First-principles data

- O at the Σ17 (530)[001] symmetric tilt boundary in bcc Mo, lowest-energy site, one solute atom per 0.87 nm²: r2SCAN meta-GGA shortest O-Mo distance from the solute 2.01 Å, Bader charge of the O solute -1.24 e, Voronoi volume of the O solute 11.0 Å³